DFT results

When Ge$_2$SbTe$_2$ (Cm, #8) is calculated with r2SCAN+D4, the net magnetic moment μ is 0.00 Bohr magnetons per atom.
We ran r2SCAN+rVV10 on SiTe$_2$ (P4$_2$/nmc, #137) and found that its net magnetic moment μ is 0.00 Bohr magnetons per atom.
We ran r2SCANh on Tl$_3$SbS$_4$ (I$\bar{4}$3m, #217) and found that its net magnetic moment μ is 0.00 Bohr magnetons per atom.
When Cs$_3$ScF$_6$ (R$\bar{3}$c, #167) is calculated with r²SCAN, the net magnetic moment μ is 0.00 Bohr magnetons per atom.